Calculated properties

Q: What does HSEsol give for cubic double perovskite TaScBa<sub>2</sub>O<sub>6</sub> (P4/mmm ordered phase, 100% dissimilar pairs) (remark: doubtful: it includes the strain energy of another functional's geometry)?
A: The energy relative to the Pmm2 ordering is -65.30 meV per atom.

Q: What does MACE-MPA-0 (machine-learned potential) give for monoclinic In4TeSeS2 [Pm] (-1.5% biaxial strain parallel to (001)) (remark: doubtful: it relaxed to a cell whose proportions differ from the given one's by over 8%)?
A: The average volume per atom is 28 Å3/atom.